Computed values

La<sub>5</sub>PtZn<sub>4</sub> [P4/mmm], (110) surface, slab thickness = 5.2 Å by r²SCAN+SOC (remark: doubtful: it includes the strain energy of another functional's geometry) → γ<sub>surf</sub> 0.86 J/m^2
LiUO3 [R3c], (11-20) surface, 5.4 Å film by DFT (r2SCAN) (remark: doubtful: it includes the strain energy of another functional's geometry) → γ<sub>surf</sub> 1.12 J/m^2